Computed values

formula & symmetry & case & functional & remark & result \\
\hline
a 2-atom Cu cluster on bare hexagonal La2O3(0001) & - & lowest form found, unreacted with the surface & HSE06+D3(BJ)//r²SCAN+rVV10 & the same calculation in r2SCAN+rVV10 missed its lab check & energy gain per atom on clustering of isolated adatoms (positive if clustering is favorable) 0.77 eV; adatom detachment energy (one atom, final state an isolated adatom) 1.55 eV; average energy per atom needed to remove all atoms of the cluster from the surface to vacuum as free atoms 1.88 eV \\
gaseous RuF4 & - & name: ruthenium tetrafluoride & ωB97M-V//ωB97X-D3(BJ) & not checked against measurements; a ground state's spin is unsure & adiabatic ionization potential 11.58 eV \\
Gd-substituted polar orthorhombic ZrO$_{2}$ with Gd on 6.25% of cation sites and 1.56% of the O sites vacant to compensate it & - & (111) film with ε$_{xx}$ = ε$_{yy}$ = 0% in the film plane, one Zr$_{30}$Gd$_{2}$O$_{63}$ SQS supercell, homogeneous reversal via space group Pbcm, O atoms traversing the cation planes & r²SCAN+rVV10 & this method missed its lab check; real films switch at far lower fields & ideal coercive field from the steepest point of the switching energy profile, forward 15.3 MV/cm; E$_{c}$ (intrinsic, max. path slope, backward) 14.1 MV/cm \\
Pt_i in amorphous Ti$_{42}$C$_{17}$N$_{41}$ & - & atom relaxed after insertion at the largest voids, unweighted mean over sites & PBEsol on r²SCAN geometries & the same calculation in r2SCAN missed its lab check; a learned potential made the glass; the glass settled further at some sites; some hops end in hardly any well; single hops understate the barrier to diffusion & lowest single-hop migration barrier 1.12 eV; transition-state solution energy for the easiest hop, relative to bulk platinum 1.29 eV \\
thermal ALD of WSi2 on Si-terminated tetragonal WSi2(112) from WBr5, then Si3H8 & - & doses: 10 Pa for 2 s then 100 Pa for 10 s, with 5 s purges & a mean-field microkinetic model on rev-vdW-DF2 (worse than guessing on published processes) & this model missed its lab check; growth from the precursor alone may be false; some by-products' volatility is assumed; whether it grows is reversed if a metal atom can join or leave the film with one halogen; saturation is unsure, as dense layers rebuild the surface; by-products leave only because the model's crowding weakens their binding; self-limited growth; the amount may depend on the film's assumed reach & net Si loading per cycle at T = 300 °C 12 atoms/nm²; net W loading per cycle at T = 300 °C 6.2 atoms/nm²; net Si loading per cycle at T = 400 °C 9.9 atoms/nm²; net W loading per cycle at T = 400 °C 5.0 atoms/nm² \\
Ga-substituted polar orthorhombic Hf$_{0.5}$Zr$_{0.5}$O$_{2}$ with Ga on 6.25% of cation sites and 1.56% of the O sites vacant to compensate it & - & (111) film, 0% biaxial strain, one Hf$_{15}$Zr$_{15}$Ga$_{2}$O$_{63}$ SQS & r²SCAN+rVV10 & - & Bader charge of Ga (average) 2.01 e; Bader charge of Hf (average) 2.73 e; Bader charge of Zr (average) 2.69 e; Bader charge of O (average) -1.35 e \\
dried a-SiO$_{2}$ slab with a free OH coverage of 1.4 nm⁻² and strained Si exposed at the surface & - & Hf atom (in F2Hf; bonded to 2 F, and to 3 O of the surface) of reacted HfF4 (split into F2Hf (on O) and 2 × F (on Si)), surface concentration Γ = 0.69 nm⁻² & PBEsol ΔSCF on r²SCAN+rVV10 geometries & not checked against measurements; one small patch, and a learned potential made the glass; the surface is metastable, as it has a lower form; other products may be lower; less sure for a transition metal in a compound & ΔBE(Hf 4f7/2) vs. gas-phase HfF$_{4}$ (reference Hf bonded to 4 F) -2.09 eV \\
t-Hf$_{0.5}$Zr$_{0.5}$O$_{2}$ (space group P42/nmc) co-doped with 6.25% La and 3.12% Ge on cation sites plus 1.56% compensating V_O per O site & - & relaxed lattice parameters and positions (zero stress), one Zr$_{15}$Hf$_{14}$La$_{2}$GeO$_{63}$ SQS, no configurational averaging & GGA-PBEsol & not checked against measurements & shortest lattice parameter of the pseudocubic cell 5.099 angstrom; pseudocubic lattice parameter b$_{pc}$, with a$_{pc}$ ≤ b$_{pc}$ ≤ c$_{pc}$ 5.102 angstrom; largest pseudocubic lattice parameter 5.172 angstrom \\
bare W(110) & - & reaction [C2H3N3]* + Mo(CO)6 → [C2H3N3]Mo(CO)5* + CO at a full inhibitor layer of 1,2,4-triazole (bound by triazole → C2H3N3*; 2.7 per nm²), 1.48 nm² cell & r²SCAN+rVV10 & not checked against measurements & reaction energy from the separated reactants to the adsorbed products -1.77 eV; ΔE$_{r}$ for non-interacting reactants going to non-interacting products 0.04 eV \\
cubic Al$_{2}$Sc & Fd-3m & oxygen interstitial defect (O$_\text{i}$) & RPBE & not checked against measurements & formation energy relative to the most stable O site in the extreme Al-rich limit, where a native defect has zero formation energy 0.00 eV; formation energy relative to the most stable O site in the extreme Sc-rich limit, where a native defect has zero formation energy 0.00 eV; defect formation energy relative to the lowest-energy O site, with chemical potentials halfway between their extremes 0.00 eV \\
P21/c monoclinic HfO$_{2}$ with 6.25% Al and 3.12% Ce cation-site substitution and 1.56% compensating O-site vacancies & - & relaxed lattice parameters and positions (zero stress), one Hf$_{29}$Al$_{2}$CeO$_{63}$ SQS, no configurational averaging & r²SCAN+rVV10 & - & mean static dielectric constant at fixed strain 18.1; smallest eigenvalue of the static ε$_{r}$ tensor at zero strain change 15.5; intermediate principal value of the clamped static dielectric tensor 19.1; largest eigenvalue of the static dielectric tensor at fixed strain 19.6 \\
elementary step NH$_{3}$* + O* ⟶ NH$_{2}$* + OH* on Al-terminated γ-phase TiAl(110) & - & - & RPBE//rev-vdW-DF2 & the surface itself rearranges; a lower minimum lies just before the saddle & activation energy E$_{a}$ (reference: reactants adsorbed separately) 1.27 eV \\
B2 ScAg & Pm-3m & - & r²SCAN + SOC & not checked against measurements & squared Drude plasma energy 28.5 eV² \\
atomic F adsorbed on graphite(0001) & - & at an adsorbate coverage of 0.77 per square nanometre & r²SCAN+rVV10 & - & deformation energy of the substrate 0.84 eV; ΔE$_{int}$ of the deformed adsorbate and slab -2.39 eV; nonlocal dispersion contribution to the adsorption energy -0.08 eV; change in zero-point vibrational energy on adsorption 0.06 eV; top harmonic vibrational wavenumber of the adsorbate 421 cm^-1 \\
extra Ru atom in PSG with P:Si = 1:8 & - & charge: +1, configurational average over supercells & r2SCAN meta-GGA & the glass is a bond-switching model & atoms-in-molecules charge of Ru at the migration TS 0.78 e; total spin magnetic moment at the top of the migration barrier 3 μB; NN distance of Ru (migration transition state, TS) 2.19 angstrom; strain energy of the amorphous host at the migration saddle point 0.63 eV \\
sapphire (Al$_{2}$O$_{3}$) & - & phosphorus dopant on an oxygen site (PO), M$_{tot}$ = 1 μ_B at q = +2, M$_{tot}$ = 0 μ_B at q = +1, metastable state at q = +1 & DD-r²SCAN & one charge is never the lowest (negative U); such barriers missed their lab check, and real ones can be far lower & Marcus hole-capture barrier, q = +1 0.83 eV \\